Calculated properties

Fr<sub>3</sub>PaF<sub>8</sub> [No. 139] / r2SCAN+SOC / energy separation of the spin-split valence bands: 0.00 meV / valence-band spin-splitting constant: 0.00 eV Å / spin-splitting energy ΔE (CB): 0.00 meV / CB spin-splitting coefficient α: 0.00 eV Å
ordered NaMg0.5Cd0.5Cl3 [R3, #146] / r2SCAN+SOC / energy separation of the spin-split valence bands: 16 meV / spin-splitting energy ΔE (CB): 0.00 meV
RbBiHgF<sub>6</sub> [No. 149] / r2SCAN+SOC / energy separation of the spin-split valence bands: 23 meV / spin-splitting energy ΔE (CB): 180 meV
KCu(SO<sub>4</sub>)<sub>2</sub> [No. 12] / r2SCAN+SOC / energy separation of the spin-split valence bands: 0.00 meV / valence-band spin-splitting constant: 0.00 eV Å / spin-splitting energy ΔE (CB): 0.00 meV / CB spin-splitting coefficient α: 0.00 eV Å
Mg<sub>2</sub>ZrS<sub>4</sub> [No. 91] / r2SCAN+SOC / energy separation of the spin-split valence bands: 0.00 meV / spin-splitting energy ΔE (CB): 0.00 meV
La<sub>2</sub>ZnSnO<sub>6</sub> [No. 148] / r2SCAN+SOC / energy separation of the spin-split valence bands: 0.00 meV / valence-band spin-splitting constant: 0.00 eV Å / spin-splitting energy ΔE (CB): 0.00 meV / CB spin-splitting coefficient α: 0.00 eV Å
NaLi<sub>2</sub>IBr<sub>2</sub> [No. 36] / r2SCAN+SOC / energy separation of the spin-split valence bands: 0.00 meV / spin-splitting energy ΔE (CB): 0.00 meV
CsSnAsBr<sub>6</sub> [No. 149] / r2SCAN+SOC / energy separation of the spin-split valence bands: 60 meV / spin-splitting energy ΔE (CB): 0.00 meV / CB spin-splitting coefficient α: 0.09 eV Å
CsRbSiSe<sub>3</sub> [No. 12] / r2SCAN+SOC / energy separation of the spin-split valence bands: 0.00 meV / valence-band spin-splitting constant: 0.00 eV Å / spin-splitting energy ΔE (CB): 0.00 meV / CB spin-splitting coefficient α: 0.00 eV Å
LiAcZr2N4 (lithium actinium zirconium nitride) [Cmcm] / r2SCAN+SOC / energy separation of the spin-split valence bands: 0.00 meV / valence-band spin-splitting constant: 0.00 eV Å / spin-splitting energy ΔE (CB): 0.00 meV / CB spin-splitting coefficient α: 0.00 eV Å
C<sub>12</sub>H<sub>14</sub>N<sub>2</sub>O<sub>4</sub>SZn [No. 2] / r2SCAN+SOC / energy separation of the spin-split valence bands: 0.00 meV / valence-band spin-splitting constant: 0.00 eV Å / spin-splitting energy ΔE (CB): 0.00 meV / CB spin-splitting coefficient α: 0.00 eV Å
LaSiO3F [P-62c] / r2SCAN+SOC / energy separation of the spin-split valence bands: 0.00 meV / spin-splitting energy ΔE (CB): 0.00 meV